DFT results

compound  system  method  remark  enthalpy relative to the separated reactants at 298 K [kJ mol⁻¹]
reactant complex (RC) for the ligand-exchange reaction Al(CH3)2Cl + SiH2I2 → Al(CH3)ClI + SiH2ICH3 in the gas phase  spin-zero state  r2SCAN-D4//ωB97X-D3(BJ)  not checked against measurements  -29.3
reactant complex (RC) for the ligand-exchange reaction Rh(CH3)2Cl + Al(CH3)3 → Rh(CH3)3 + Al(CH3)2Cl in the gas phase  spin-zero state  PW6B95-D3(BJ)//ωB97X-D3(BJ)  not checked against measurements  -112.7
the reactant complex of the gas-phase oxidative addition IrCp + H2O → IrHCp(OH)  triplet  r2SCAN-D4//ωB97X-D3(BJ)  not checked against measurements; strong spin-orbit coupling is left out  -97.2
reactant complex (RC) for the ligand-exchange reaction CuI + SiH2Cl2 → CuH + SiHCl2I in the gas phase  spin-zero state  PW6B95-D3(BJ)//ωB97X-D3(BJ)  not checked against measurements  -73.1
reactant complex of the gas-phase protolysis ScCp3 + N2H4 → Sc(NH2NH)Cp2 + CpH  spin-zero state  ωB97M-V//ωB97X-D3(BJ)  not checked against measurements  -65.9
intermediate of the gas-phase oxidative addition Ir(hfac)(CO) + CH4 → IrH(hfac)(CH3)(CO)  singlet, with both the old and the new bonds; hfac: hexafluoroacetylacetonate  ωB97M-V//ωB97X-D3(BJ)  not checked against measurements  -92.3
RC for gas-phase oxidative addition of PH3 at Rh(Me-amd)(CO) (→ RhH(Me-amd)(PH2)(CO))  singlet; Me-amd: N,N'-dimethylacetamidinate  PW6B95-D3(BJ)//ωB97X-D3(BJ)  not checked against measurements  -171.5
reactant-side complex (gas-phase protolysis, ScCl3 + HBr → ScBrCl2 + HCl)  spin-zero state  PBE0-D3(BJ)//ωB97X-D3(BJ)  not checked against measurements  -56.6
reactant complex of the gas-phase ligand exchange Pt(CH3)2(cod) + AlI3 → Pt(CH3)(cod)I + Al(CH3)I2  singlet; cod: 1,5-cyclooctadiene  r2SCAN-D4//ωB97X-D3(BJ)  not checked against measurements  -73.6
the reactant complex of the gas-phase oxidative addition WCp2 + SiH2Cl2 → W(SiH2Cl)Cp2Cl  triplet  ωB97M-V//ωB97X-D3(BJ)  not checked against measurements; strong spin-orbit coupling is left out  -39.0
pre-abstraction complex for Ga(C2H5)3 + CF3 → Ga(C2H4)(C2H5)2 + CHF3 (gas phase)  in the doublet electronic state  PW6B95-D3(BJ)//ωB97X-D3(BJ)  not checked against measurements  -10.6
reactant complex (RC) for the ligand-exchange reaction PtHF5 + BH3 → PtH2F4 + BH2F in the gas phase  triplet spin state  ωB97M-V//ωB97X-D3(BJ)  not checked against measurements; a species has a lower, rearranged form; strong spin-orbit coupling is left out  -323.4
precursor complex for the gas-phase WCl5 + SiHCl → W(SiHCl2)Cl4 insertion  in the doublet electronic state  PBE0-D3(BJ)//ωB97X-D3(BJ)  not checked against measurements; strong spin-orbit coupling is left out  -122.9
product complex of the gas-phase protolysis Rh(EtCp)(chd) + HCl → Rh(chd)Cl + EtCpH  singlet; EtCpH: 1-ethylcyclopentadiene, chd: 1,3-cyclohexadiene  ωB97M-V//ωB97X-D3(BJ)  not checked against measurements  -12.8
reactant complex of the gas-phase reaction Ru(cyclo[CHCHCHCHN])(EtCp) + SiF(OSiH3)3 → Ru(cyclo[CHCHCHCHN])F + Si(OSiH3)3(cyclo[C(CH2CH3)CHCHCHCH])  singlet; second reactant: a molecular model of a fluoride; surface modeled: silica  ωB97M-V//ωB97X-D3(BJ)  not checked against measurements  -41.0
the product complex of the gas-phase protolysis Co(Me-amd)2 + HI → Co(Me-amd)I + HMe-amd  quartet; HMe-amd: N,N'-dimethylacetamidine, Me-amd: N,N'-dimethylacetamidinate  r2SCAN-D4//ωB97X-D3(BJ)  not checked against measurements  -174.8
reactant complex of the gas-phase ligand exchange Cu(dmap)2 + SiH3N(CH3)2 → Cu(N(CH3)2)(dmap) + SiH3OCH(CH2N(CH3)2)(CH3)  doublet; dmap: 1-dimethylamino-2-propoxide  PW6B95-D3(BJ)//ωB97X-D3(BJ)  not checked against measurements  -27.7
reactant complex of the gas-phase abstraction Ir(Me-amd)(CO)2 + NH2 → Ir(CH3NC(CH3)NCH2)(CO)2 + NH3  doublet; Me-amd: N,N'-dimethylacetamidinate  PBE0-D3(BJ)//ωB97X-D3(BJ)  not checked against measurements  -40.7
reactant complex of the gas-phase protolysis Sb(N(CH3)2)3 + CH3OH → Sb(N(CH3)2)2(CH3O) + HN(CH3)2  spin-zero state  PW6B95-D3(BJ)//ωB97X-D3(BJ)  not checked against measurements  -22.1
post-reactive complex for WBr5 + AlI3 → WBr4I + AlBrI2 (ligand exchange, gas phase)  in the doublet electronic state  r2SCAN-D4//ωB97X-D3(BJ)  not checked against measurements; strong spin-orbit coupling is left out  -92.1
post-reactive complex for WO(CH3)F3 + Al(CH3)3 → WO(CH3)2F2 + Al(CH3)2F (ligand exchange, gas phase)  spin-zero state  PBE0-D3(BJ)//ωB97X-D3(BJ) (ωB97X-V for some structures)  not checked against measurements  -159.2
reactant-side complex (gas-phase protolysis, ReF6 + N2H4 → Re(NH2NH)F5 + HF)  in the doublet electronic state  r2SCAN-D4//ωB97X-D3(BJ)  not checked against measurements; spin-contaminated; strong spin-orbit coupling is left out  -78.2
the product complex of the gas-phase ligand exchange Mo(CH3)Cl3 + Al(CH3)3 → Mo(CH3)2Cl2 + Al(CH3)2Cl  triplet  ωB97M-V//ωB97X-D3(BJ)  not checked against measurements  -138.8
Ti(CH3)Cl3·(CH3)2NNH2 adduct preceding gas-phase protolysis to Ti(CH3N(CH3)NH)Cl3 and CH4  spin-zero state  r2SCAN-D4//ωB97X-D3(BJ)  not checked against measurements  -61.1
reactant complex (RC) for the ligand-exchange reaction AlH(C2H5)2 + BH3 → AlH2(C2H5) + BH2CH2CH3 in the gas phase  spin-zero state  PBE0-D3(BJ)//ωB97X-D3(BJ)  not checked against measurements  -191.0
the product complex of the gas-phase ligand exchange Rh(Me-amd)(CO)2 + Zn(C2H5)2 → Rh(C2H5)(CO)2 + Zn(Me-amd)(C2H5)  singlet; Me-amd: N,N'-dimethylacetamidinate  ωB97M-V//ωB97X-D3(BJ)  not checked against measurements  -109.2
the product complex of the gas-phase ligand exchange InH2F + AlH3 → InH3 + AlH2F  singlet  PBE0-D3(BJ)//ωB97X-D3(BJ)  not checked against measurements  -220.0
complex of WO2Cl with SiCl4 produced in the gas-phase abstraction reaction between WO2Cl2 and SiCl3  in the doublet electronic state  ωB97M-V//ωB97X-D3(BJ)  not checked against measurements; strong spin-orbit coupling is left out  -43.3
reactant complex of the gas-phase oxidative addition Cu(acac) + SiH2Cl2 → CuH(SiHCl2)(acac)  singlet; acac: acetylacetonate  PW6B95-D3(BJ)//ωB97X-D3(BJ)  not checked against measurements  -70.7
RC for gas-phase oxidative addition of CH4 at Rh(Me-amd)(CO) (→ RhH(Me-amd)(CH3)(CO))  singlet; Me-amd: N,N'-dimethylacetamidinate  PBE0-D3(BJ)//ωB97X-D3(BJ)  not checked against measurements  -56.5
product complex of the gas-phase reaction Hf(MeCp)2(CH3)2 + Si(OH)(CH3)(OSiH3)2 → Hf(OSi(CH3)(OSiH3)2)(MeCp)(CH3)2 + MeCpH  singlet; second reactant: a molecular model of a silanol beside a methyl; surface modeled: a low-k organosilicate; MeCpH: 1-methylcyclopentadiene  PBE0-D3(BJ)//ωB97X-D3(BJ)  not checked against measurements  -45.6
the product complex of the gas-phase silylation SnCl2 + SiHCl3 → Sn(SiCl3)Cl + HCl  singlet  r2SCAN-D4//ωB97X-D3(BJ)  not checked against measurements  85.6